Calculated properties

At the r2SCAN meta-GGA level, Al diffusion along the Cu(111)/W(110) coincidence interface (matched at 10:8 surface cells, rotated by 5.3°, W strained by -0.3% and -2.3%) (remark: this method missed its lab check; an idealized interface) shows an energy of substitutional Al above the most favourable Al configuration there of 0.00 eV and a relative stability of the Al_Cu–V_Cu pair (energy above the most stable Al state there) of 0.86 eV.
According to r2SCAN meta-GGA, Al migration along the fcc Ir Σ11 (113)[1-10] symmetric tilt GB (remark: this method missed its lab check) has an energy of substitutional Al above the most favourable Al configuration there of 0.00 eV and a relative stability of the Al_Ir–V_Ir pair (energy above the most stable Al state there) of 1.34 eV.
According to r2SCAN meta-GGA, aluminum diffusing along a symmetric Σ3 (112)[1-10] tilt boundary in FCC copper (remark: this method missed its lab check) has an energy of substitutional Al above the most favourable Al configuration there of 0.00 eV, a relative stability of the Al_Cu–V_Cu pair (energy above the most stable Al state there) of 0.82 eV and an interstitial or interstitialcy Al defect energy, with the most stable Al state there as zero of 1.26 eV.